Simulation summary

formula  symmetry  functional  G-modulus [GPa]  E-modulus [GPa]
Al5Ni2La  Immm, orthorhombic  r²SCAN  66.8  164
IrSc2Ge2  C2/m, monoclinic  r²SCAN  56  146
lithium orthoantimonate  P-1, triclinic  r²SCAN  51.5  122
Cr4Pr3Si6C2  Cmmm, orthorhombic  GGA-PBE  95.9  233
AuCa3N  Pm-3m, cubic  r²SCAN  32  81
Ni2MnSi  Pmmn  r²SCAN  54  147
Bi2MgSrCs2  Ibam, orthorhombic  r2SCAN+rVV10  8  21
Li2TiN2  P-3m1  r²SCAN  126.8  290
Ga3Ni8Hf5  Pm-3m, cubic  GGA-PBE  29.2  82
CuNiSi  P-62m, hexagonal  r²SCAN  56.3  153
Al2Gd  Fd-3m, cubic  r²SCAN  68  161
CeScSi-type TiGdGe  -  GGA-PBE  52  128
thallium(I) telluride  P-3m1, trigonal  r2SCAN+rVV10  12  31
Cr2V3B2C3  Cmmm, orthorhombic  r²SCAN  226  546
monoclinic LiYO2  P21/c  r²SCAN  50  132
VTiN  Pnma, orthorhombic  r²SCAN  147  366